Computed values

formula	method	remark	log10 k_fwd (s⁻¹) at 300 °C
SiF₂CH₃(ads) → SiFCH₃(ads) + F(ads) on Si-terminated tetragonal WSi₂(112)	harmonic transition-state theory on r2SCAN+rVV10//rev-vdW-DF2	the same calculation in rev-vdW-DF2 missed its lab check on barriers; the surface itself rearranges; the barrier may be far too high, as the top wasn't joined to the reactant; no saddle, as the path falls straight to the products	9.3